rev-vdW-DF2 run on HF adsorbed on Si-terminated tetragonal MoSi2(112) finished: zero-point energy change on adsorption = 0.03 eV, net Bader charge on the adsorbate = -0.09 e, work function change on adsorption (one adsorbate per 1.24 nm²) = 0.38 eV, highest harmonic wavenumber of the adsorbate = 3531 cm-1
rev-vdW-DF2 run on CH3CCCCH adsorbed on Mo(110) finished: zero-point energy change on adsorption = 0 eV, net Bader charge on the adsorbate = -1.95 e, work function change on adsorption (one adsorbate per 1.12 nm²) = -0.43 eV, highest harmonic wavenumber of the adsorbate = 2981 cm-1
rev-vdW-DF2 run on Al(Me-amd)Cl2 adsorbed on Al-terminated θ-CuAl2(001), Me-amd: N,N'-dimethylacetamidinate finished: zero-point energy change on adsorption = 0.01 eV, net Bader charge on the adsorbate = -2.03 e, work function change on adsorption (one adsorbate per 1.46 nm²) = 0.36 eV, highest harmonic wavenumber of the adsorbate = 3018 cm-1
rev-vdW-DF2 run on SiH₃OH adsorbed on Si-terminated t-WSi₂(112) finished: zero-point energy change on adsorption = 0.04 eV, net Bader charge on the adsorbate = -0.08 e, work function change on adsorption (one adsorbate per 1.24 nm²) = -0.80 eV, highest harmonic wavenumber of the adsorbate = 3522 cm-1
rev-vdW-DF2 run on SiHCl₃* on Cu(111) finished: zero-point energy change on adsorption = 0.01 eV, net Bader charge on the adsorbate = -0.03 e, work function change on adsorption (one adsorbate per 0.9 nm²) = -0.64 eV, highest harmonic wavenumber of the adsorbate = 2232 cm-1
rev-vdW-DF2 run on CH₃N(CH₃)CH₂CH₂NCH₂ on the Si-terminated (111) surface of CoSi₂ finished: zero-point energy change on adsorption = 0.11 eV, net Bader charge on the adsorbate = -1.16 e, work function change on adsorption (one adsorbate per 1.12 nm²) = -1.62 eV, highest harmonic wavenumber of the adsorbate = 3044 cm-1
rev-vdW-DF2 run on RhCl(PF3)2 adsorbed on Al/Rh-terminated RhAl(110) (remark: some starts fell apart, so it may be short-lived) finished: zero-point energy change on adsorption = -0.02 eV, net Bader charge on the adsorbate = -1.25 e, work function change on adsorption (one adsorbate per 1.77 nm²) = 0.35 eV, highest harmonic wavenumber of the adsorbate = 836 cm-1
rev-vdW-DF2 run on RuF₅ on the Al-terminated (100) surface of RuAl finished: zero-point energy change on adsorption = 0.03 eV, net Bader charge on the adsorbate = -2.98 e, work function change on adsorption (one adsorbate per 1.07 nm²) = 2.22 eV, highest harmonic wavenumber of the adsorbate = 578 cm-1
rev-vdW-DF2 run on Al(CH3)2Cp adsorbed on Al-terminated Al3Ta(110) (remark: some starts fell apart, so it may be short-lived) finished: zero-point energy change on adsorption = 0.01 eV, net Bader charge on the adsorbate = -0.92 e, work function change on adsorption (one adsorbate per 1.4 nm²) = -0.43 eV, highest harmonic wavenumber of the adsorbate = 3128 cm-1
rev-vdW-DF2 run on CH₃OH* on Ru(101̄1) finished: zero-point energy change on adsorption = 0.05 eV, net Bader charge on the adsorbate = 0.03 e, work function change on adsorption (one adsorbate per 0.93 nm²) = -0.86 eV, highest harmonic wavenumber of the adsorbate = 3549 cm-1
rev-vdW-DF2 run on NiCl2 adsorbed on Ni/Si-terminated NiSi(111) finished: zero-point energy change on adsorption = 0.03 eV, net Bader charge on the adsorbate = -1.10 e, work function change on adsorption (one adsorbate per 1.16 nm²) = 0.22 eV, highest harmonic wavenumber of the adsorbate = 297 cm-1
rev-vdW-DF2 run on O₂ on the Si-terminated (110) surface of Mo₅Si₃ (remark: some starts fell apart, so it may be short-lived) finished: zero-point energy change on adsorption = 0.05 eV, net Bader charge on the adsorbate = -1.61 e, work function change on adsorption (one adsorbate per 1.01 nm²) = 0.54 eV, highest harmonic wavenumber of the adsorbate = 627 cm-1
rev-vdW-DF2 run on SiH3Cl adsorbed on Si-terminated ZrSi2(021) (axes c < a < b) finished: zero-point energy change on adsorption = 0.02 eV, net Bader charge on the adsorbate = -0.13 e, work function change on adsorption (one adsorbate per 0.92 nm²) = 0.22 eV, highest harmonic wavenumber of the adsorbate = 2212 cm-1
rev-vdW-DF2 run on NO(ads) on Si-terminated TiSi₂(111), C54 phase finished: zero-point energy change on adsorption = 0.05 eV, net Bader charge on the adsorbate = -2.07 e, work function change on adsorption (one adsorbate per 1.36 nm²) = 0.04 eV, highest harmonic wavenumber of the adsorbate = 733 cm-1
rev-vdW-DF2 run on Al(C₂H₅)₂Cl on the Al/Ir-terminated (110) surface of IrAl finished: zero-point energy change on adsorption = 0.03 eV, net Bader charge on the adsorbate = 0.32 e, work function change on adsorption (one adsorbate per 1.02 nm²) = -0.32 eV, highest harmonic wavenumber of the adsorbate = 2997 cm-1
rev-vdW-DF2 run on HCOOH* on Co(0001) finished: zero-point energy change on adsorption = 0.01 eV, net Bader charge on the adsorbate = -0.08 e, work function change on adsorption (one adsorbate per 0.85 nm²) = -0.74 eV, highest harmonic wavenumber of the adsorbate = 3001 cm-1